{"compound": "MoSe2", "system": "sheet, +2% biaxial strain in its plane", "method": "DFT (PBEsol)", "lowest q = 0 optical phonon frequency ν_opt (minus sign if imaginary) [cm-1]": 165.7}
{"compound": "V2MoHfO8", "space_group": "P2", "method": "PET-OMat-S (machine-learned potential)", "lowest q = 0 optical phonon frequency ν_opt (minus sign if imaginary) [cm-1]": -373.0}
{"compound": "CdMgPI", "space_group": "P3m1", "system": "+1% biaxial strain parallel to (0001)", "method": "PBEsol+D3(BJ)", "lowest q = 0 optical phonon frequency ν_opt (minus sign if imaginary) [cm-1]": 30.75}
{"compound": "Ga2InN3", "space_group": "I-4m2", "system": "+2% uniaxial strain parallel to [001]", "method": "PET-OMat-S (machine-learned potential)", "lowest q = 0 optical phonon frequency ν_opt (minus sign if imaginary) [cm-1]": 120.4}
{"compound": "SnGe", "space_group": "P63mc", "method": "GFN1-xTB (tight binding)", "lowest q = 0 optical phonon frequency ν_opt (minus sign if imaginary) [cm-1]": 27.73}
{"compound": "NbHfN2", "space_group": "P-6m2", "system": "pressurized to 15 GPa", "method": "DFT (PBEsol)", "lowest q = 0 optical phonon frequency ν_opt (minus sign if imaginary) [cm-1]": 160.6}
{"compound": "InSc4YN6", "space_group": "C2/m", "method": "SevenNet-0 (machine-learned potential)", "lowest q = 0 optical phonon frequency ν_opt (minus sign if imaginary) [cm-1]": 133.5}
{"compound": "tetragonal caesium superoxide", "space_group": "I4/mmm", "system": "+1% biaxial strain parallel to (001)", "method": "SevenNet-l3i5 (machine-learned potential)", "lowest q = 0 optical phonon frequency ν_opt (minus sign if imaginary) [cm-1]": 94.86}
{"compound": "L12 Pt3Mn", "system": "pressurized to 3 GPa", "method": "SevenNet-l3i5 (machine-learned potential)", "lowest q = 0 optical phonon frequency ν_opt (minus sign if imaginary) [cm-1]": 111.3}
{"compound": "In2AuSb2", "space_group": "C2/c", "method": "PET-OMat-S (machine-learned potential)", "lowest q = 0 optical phonon frequency ν_opt (minus sign if imaginary) [cm-1]": 40.84}
{"compound": "alpha-stannous sulfide", "space_group": "Pnma", "system": "-2.4% biaxial strain parallel to (100)", "method": "DFT-LDA", "lowest q = 0 optical phonon frequency ν_opt (minus sign if imaginary) [cm-1]": 39.61}
{"compound": "ZrTaN2", "space_group": "P-6", "method": "MACE-MPA-0 (machine-learned potential)", "lowest q = 0 optical phonon frequency ν_opt (minus sign if imaginary) [cm-1]": 89.48}
{"compound": "Th2AlAu3", "space_group": "P-6m2", "method": "MACE-MPA-0 (machine-learned potential)", "lowest q = 0 optical phonon frequency ν_opt (minus sign if imaginary) [cm-1]": -28.75}
{"compound": "Ru4GeSi", "space_group": "P-6m2", "method": "MACE-MPA-0 (machine-learned potential)", "lowest q = 0 optical phonon frequency ν_opt (minus sign if imaginary) [cm-1]": -93.23}
{"compound": "CdCuO2", "space_group": "R3m", "method": "SevenNet-l3i5 (machine-learned potential)", "lowest q = 0 optical phonon frequency ν_opt (minus sign if imaginary) [cm-1]": 58.16}
{"compound": "NiAs-type nickel monoselenide", "system": "pressurized to 7.5 GPa", "method": "DFT (PBEsol)", "lowest q = 0 optical phonon frequency ν_opt (minus sign if imaginary) [cm-1]": 114.1}